We ran PBE on BaFe₂HfO₆ (R32) (remark: not the ground state) and found that its net magnetic moment μ is 0.7 Bohr magnetons per atom.
When a two-dimensional crystal of CdCoBr₄ is calculated with r2SCAN, the net magnetic moment μ is 0.5 Bohr magnetons per atom.
When V₄AuO₁₀ (C2/m) is calculated with r2SCAN, the net magnetic moment μ is 0.1 Bohr magnetons per atom.
We ran PBE+U on CaLaCo₃O₇ (P2₁) and found that its net magnetic moment μ is 0.3 Bohr magnetons per atom.
We ran PBE on MnCoOS (Cm) (-2% axial strain in the [010] direction) and found that its net magnetic moment μ is 0.0 Bohr magnetons per atom.
We ran PBEsol on Mo2Co (Fm-3m) (remark: not the ground state; doubtful) and found that its net magnetic moment μ is 0.0 Bohr magnetons per atom.
We ran PBE+U on GdPtZn (Pnma) and found that its net magnetic moment μ is 0.0 Bohr magnetons per atom.
When Cs₂MnFeS₄ (Imm2) is calculated with optB88-vdW (remark: not the ground state), the net magnetic moment μ is 0.5 Bohr magnetons per atom.
When RuH3 (R-3c) is calculated with r2SCAN, the net magnetic moment μ is 0.2 Bohr magnetons per atom.
We ran PBE+U on Ag₂VO₃F (C2/c) and found that its net magnetic moment μ is 0.0 Bohr magnetons per atom.
We ran PBEsol on La₂MnHfO₆ (P4/mmm) and found that its net magnetic moment μ is 0.3 Bohr magnetons per atom.
When Li₇Ni₉Sb₈ (Fm3̄m) is calculated with PBE, the net magnetic moment μ is 0.0 Bohr magnetons per atom.
We ran r2SCAN on Bi₂RuFeO₆ (Pmm2) (remark: doubtful) and found that its net magnetic moment μ is 0.3 Bohr magnetons per atom.
We ran PBE+D3(BJ) on VSnS2Se2 (P3m1) (+0.75% biaxial strain in the (0001) plane) and found that its net magnetic moment μ is 0.2 Bohr magnetons per atom.
When MnFeNi₂P₂ (Pmn2₁) (+2% axial strain in the [100] direction) is calculated with PBEsol, the net magnetic moment μ is 0.5 Bohr magnetons per atom.
When NbMoO₅ (Amm2) (+2% biaxial (010) strain at constant perpendicular cell length) is calculated with PBEsol (remark: doubtful), the net magnetic moment μ is 0.1 Bohr magnetons per atom.